DFT results

With DFT-r2SCAN, we obtain for Ir-193 Mossbauer data on tetragonal CrIr4Ga3 intermetallic in P4/mmm an isomer shift against Ir metal (Ir) of -0.86 mm/s.

Calculations on Ir-193 Mossbauer data on tetragonal Ta4NiIr intermetallic in I422 with DFT-r2SCAN yield an isomer shift against Ir metal (Ir) of 2.69 mm/s.

With DFT-r2SCAN, we obtain for Ir-193 Mossbauer data on cubic HoIr intermetallic in Pm-3m an isomer shift against Ir metal (Ir) of 1.35 mm/s.

Calculations on Ir-193 Mossbauer data on cubic Rb2KIrH6 (rubidium potassium iridium hydride) in Fm-3m with DFT-r2SCAN yield an isomer shift against Ir metal (Ir) of -0.03 mm/s and a quadrupole splitting (Ir) of 0.00 mm/s.

With DFT-r2SCAN, we obtain for Ir-193 Mossbauer data on orthorhombic VNiRhIr intermetallic in Pmmm an isomer shift against Ir metal (Ir) of 1.14 mm/s.

Calculations on the 193Ir Mössbauer spectrum of SrScIr4 in F-43m with DFT-r2SCAN yield an isomer shift against Ir metal (Ir) of 1.15 mm/s.

With DFT-r2SCAN, we obtain for Ir-193 Mossbauer data on tetragonal Mg4Rh5Ir intermetallic in P4/mmm an isomer shift against Ir metal (Ir) of 0.16 mm/s.

Calculations on Ir-193 Mossbauer data on orthorhombic SrIr2In5 intermetallic in Immm with DFT-r2SCAN yield an isomer shift against Ir metal (Ir) of -0.13 mm/s.